monoclinic HfTiO [P2/c], 2/2 SL by TPSS (remark: doubtful: it includes the strain energy of another functional's geometry) -> formation enthalpy -1.81 eV/atom
tetragonal MgAg$_2$SnTe$_4$ [P$\bar{4}$2m] by PET-MAD-S 1.6 (machine-learned potential) -> formation enthalpy -0.39 eV/atom
La2CuAuIn2Ga4 [Pmm2], 1 + 1 superlattice by DFT (PBEsol) -> formation enthalpy -0.57 eV/atom
tetragonal Hf$_4$Au$_2$AlIn [P4/mmm], 1/1 SL by TPSS (remark: doubtful: it includes the strain energy of another functional's geometry) -> formation enthalpy -0.36 eV/atom